* a-SiO₂ (4.1 OH/nm²), reaction [C4H9O3P]H* + RuO4 → [C4H9O3P]ORuO2(OH)* at a full inhibitor layer of butylphosphonic acid (bound by BuPO3H2 + OH* → PC4H10O3* + H2O; 3.4 per nm²), surface cell area 1.45 nm², p = 10 Pa: transition-state theory on rev-vdW-DF2//r²SCAN+rVV10 (remark: not checked against measurements; one patch of a glass that a learned potential made; the slab has a lower form; with estimated vibrations) Arrhenius activation energy for reaction from the adsorbed state (250 °C) 0.94 eV, log10 of the rate constant from the adsorbed state in s⁻¹ at 250 °C 3.1, log10 of the back-reaction rate constant in s⁻¹ at 250 °C -1.3, decadic logarithm of the reaction probability per incident molecule at 250 °C -9.2
* amorphous InGaZnO₄ with a low mass density of 4.75 g cm⁻³, Zn atom (neighbours O at 1.91, 1.98, 1.99 and 2.06 Å; nearest metal Ga at 2.85 Å; 4.54 Å from the defect) at an O vacancy (charge +1; the missing O was bonded to 3 In and 1 Ga; nearest metals In at 2.3 Å, Ga at 2.3 Å, In at 2.4 Å, In at 2.5 Å and In at 3.6 Å): HSE06 on r²SCAN geometries (remark: not checked against measurements; a learned potential made the glass; the isotropic part lacks core polarization; this form is never the stable one in HSE06) ⁶⁷Zn isotropic hyperfine parameter A_iso 6.6 MHz, smallest-magnitude principal value of the ⁶⁷Zn hyperfine tensor 5.9 MHz, zinc-67 principal hyperfine parameter A of intermediate magnitude 6.1 MHz, principal ⁶⁷Zn hyperfine coupling constant of largest magnitude 7.7 MHz
* TiN(111) bearing a full monolayer of O on the next N sites, one third of them capped with H, vs. amorphous SiO₂ at 4.1 OH/nm², initial uptake of tricarbonyl(trimethylenemethane)ruthenium after the inhibitor (dimethylamino)trimethylsilane (100 Pa; a layer with a one-molecule gap in each cell wherever it stays), p_precursor = 10 Pa: transition-state theory on r²SCAN+rVV10 (no better than guessing on published processes) (remark: this method missed its lab check on sticking probabilities; first steps on ideal surfaces, not a film's selectivity; one patch of a glass that a learned potential made; the reference surface relaxed to a lower form; the slab has a lower form; this approach missed its lab check on selectivity; uptake on SiO2 is rough; uptake on oxidised TiN is rough) log₁₀(r(oxidised TiN)/r(SiO₂)), T = 150 °C 2.9
* pristine Ru(0001), C atom (in CH3Zn; bonded to 3 H and Zn) of reacted ZnMe2 (split into CH3Zn (on Ru) and CH3 (on Ru)), adsorption density 0.99 nm⁻²: RPBE ΔSCF on r²SCAN+rVV10 geometries (remark: not checked against measurements; other products may be lower; a charge-transfer final state, so the main line may lie higher) core-level C 1s binding-energy shift (relative to C bonded to 3 H and Zn in gaseous ZnMe2, after adding the adsorbate-free surface's work function) -1.74 eV
* CHC(O)CHC(C)O* + O* → CC(O)CHC(C)O* + OH* on Mo(111): r²SCAN+rVV10//rev-vdW-DF2 (remark: the same calculation in rev-vdW-DF2 missed its lab check) activation energy relative to the separately adsorbed reactants 1.23 eV
* monoclinic HfO2 (P21/c), interstitial Li, charge +1, no free-carrier scattering, 1e20 defects/cm³: r²SCAN + T-matrix and Boltzmann transport (remark: this method missed its lab check on dopants that give free carriers; the defect's scattering is probably a little low; the host's anharmonic force constants fit less well than usual) ⟨τ_ph-def⁻¹⟩ at 1.5 THz (IFC perturbation only) 0.87 ns⁻¹, ⟨τ_ph-def⁻¹⟩ at 2 THz (IFC perturbation only) 2.8 ns⁻¹, ⟨τ_ph-def⁻¹⟩ at 3 THz (IFC perturbation only) 27 ns⁻¹, ⟨τ_ph-def⁻¹⟩ at 4 THz (IFC perturbation only) 34 ns⁻¹, ⟨τ_ph-def⁻¹⟩ at 6 THz (IFC perturbation only) 61 ns⁻¹, ⟨τ_ph-def⁻¹⟩ at 8 THz (IFC perturbation only) 66 ns⁻¹
* Al₂O₃ (amorphous, bare surface), surface Al atom (bonded to 4 O, and to Cl of the adsorbate; 1.0 Å below the adsorbate-free surface's top heavy atom) beside intact adsorbed HfCl4, adsorption density 0.90 nm⁻²: r²SCAN+rVV10 (remark: one small patch, and a learned potential made the glass; at best metastable, as a reacted form is lower) Al-O bond length (min) 1.76 Å, largest bond length d(Al–O) 1.99 Å, Al–Cl bond length to the adsorbate 2.35 Å